{"formula": "amorphous InGaZnO4", "case": "H atom (of a hydroxyl; nearest O at 0.983 and 1.73 Å; its O has In at 2.15 Å (which has 5 O), In at 2.20 Å (6 O)) at an O vacancy holding two H (charge 0; as one H on metal and a hydroxyl; the missing O was bonded to 3 In; nearest metals In at 2.0 Å, In at 2.2 Å, In at 2.3 Å, Zn at 3.0 Å and In at 3.2 Å)", "xc": "HSE06 on r2SCAN geometries", "remark": "such values missed their lab check, which had only other elements; a learned potential made the glass; includes a lasting rearrangement of the glass", "nuclear quadrupole coupling constant C_Q of ²H [MHz]": 0.231, "quadrupolar asymmetry parameter ηQ": 0.06}
{"formula": "a-InGaZnO (In:Ga:Zn = 2:1:3)", "case": "H atom (neighbours In at 1.97 Å (which has 5 O), In at 2.04 Å (5 O); nearest O at 2.52 and 2.69 Å) at an O vacancy holding one H (charge +1; as H on metal; the missing O was bonded to 4 In; nearest metals In at 2.1 Å, In at 2.2 Å, In at 2.4 Å, In at 2.7 Å and Zn at 3.0 Å)", "xc": "LAK on r2SCAN geometries", "remark": "such values missed their lab check, which had only other elements; a learned potential made the glass", "nuclear quadrupole coupling constant C_Q of ²H [MHz]": 0.039, "quadrupolar asymmetry parameter ηQ": 0.34}
{"formula": "amorphous oxide of Ga and Zn in the atomic ratio 1:5", "case": "H atom (of a hydroxyl; nearest O at 0.984 and 1.88 Å; its O has Zn at 1.97 Å (which has 4 O), Zn at 2.06 Å (3 O), Zn at 2.36 Å (5 O)) at interstitial H (charge -1; as a hydroxyl; nearest metals Zn at 2.5 Å, Zn at 2.6 Å, Zn at 2.7 Å, Zn at 2.8 Å and Zn at 2.9 Å)", "xc": "LAK on r2SCAN geometries", "remark": "such values missed their lab check, which had only other elements; a learned potential made the glass; metals trap two of the electrons, and in HSE06 such forms are almost never as stable as charge +1; includes a lasting rearrangement of the glass", "nuclear quadrupole coupling constant C_Q of ²H [MHz]": 0.237, "quadrupolar asymmetry parameter ηQ": 0.06}
{"formula": "amorphous In-Zn oxide (In:Zn = 1:3)", "case": "H atom (of a hydroxyl; nearest O at 0.974 and 2.15 Å; its O has Zn at 2.05 Å (which has 4 O), In at 2.23 Å (6 O), In at 2.27 Å (4 O)) at interstitial H (charge -1; as a hydroxyl; nearest metals In at 2.6 Å, Zn at 2.7 Å, In at 2.7 Å, Zn at 2.9 Å and Zn at 2.9 Å)", "xc": "DFT-r2SCAN", "remark": "such values missed their lab check, which had only other elements; a learned potential made the glass; it may ionize in a larger cell; metals trap two of the electrons, and in HSE06 such forms are almost never as stable as charge +1; includes a lasting rearrangement of the glass", "nuclear quadrupole coupling constant C_Q of ²H [MHz]": 0.274, "quadrupolar asymmetry parameter ηQ": 0.02}
{"formula": "amorphous oxide of In and Zn in the atomic ratio 1:5", "case": "H atom (of a hydroxyl; nearest O at 1.011 and 1.63 Å; its O has Zn at 1.95 Å (which has 4 O), Zn at 2.07 Å (4 O), Zn at 2.17 Å (4 O)) at interstitial H (charge +1; as a hydroxyl; nearest metals Zn at 2.3 Å, Zn at 2.4 Å, Zn at 2.8 Å, Zn at 2.8 Å and Zn at 2.8 Å)", "xc": "DFT-r2SCAN", "remark": "such values missed their lab check, which had only other elements; a learned potential made the glass", "nuclear quadrupole coupling constant C_Q of ²H [MHz]": 0.169, "quadrupolar asymmetry parameter ηQ": 0.10}
{"formula": "a-InGaZnO (In:Ga:Zn = 1:2:1)", "case": "H atom (of a hydroxyl; nearest O at 0.994 and 1.67 Å; its O has In at 2.20 Å (which has 5 O), In at 2.20 Å (6 O), Ga at 2.29 Å (5 O)) at interstitial H (charge -1; as a hydroxyl; nearest metals In at 2.6 Å, In at 2.6 Å, Ga at 2.7 Å, Ga at 2.8 Å and Ga at 3.0 Å)", "xc": "DFT-r2SCAN", "remark": "such values missed their lab check, which had only other elements; a learned potential made the glass; metals trap two of the electrons, and in HSE06 such forms are almost never as stable as charge +1; includes a lasting rearrangement of the glass", "nuclear quadrupole coupling constant C_Q of ²H [MHz]": 0.205, "quadrupolar asymmetry parameter ηQ": 0.08}
{"formula": "amorphous Ga-Zn oxide (Ga:Zn = 1:1)", "case": "H atom (neighbours Zn at 1.74 Å (which has 3 O), Zn at 1.79 Å (4 O); nearest O at 2.54 and 2.56 Å) at interstitial H (charge -1; as H on metal; nearest metals Zn at 1.7 Å, Zn at 1.8 Å, Zn at 2.3 Å, Zn at 2.4 Å and Zn at 2.7 Å)", "xc": "HSE06 on r2SCAN geometries", "remark": "such values missed their lab check, which had only other elements; a learned potential made the glass; usually not the lowest form at this charge; includes a lasting rearrangement of the glass", "nuclear quadrupole coupling constant C_Q of ²H [MHz]": 0.038, "quadrupolar asymmetry parameter ηQ": 0.50}